| Formula | Symmetry | Theory | Remark | Mixing enthalpy with respect to P3m1 MgZnO2 and P3m1 MgNiO2 [meV atom⁻¹] |
|---|---|---|---|---|
| Mg4ZnNi3O8 | P-6m2, hexagonal | AM05+U | doubtful: it includes the strain energy of another functional's geometry | -103.2 |
| Mg2ZnNiO4 | Pm, monoclinic | AM05+U | doubtful: it includes the strain energy of another functional's geometry | -27.12 |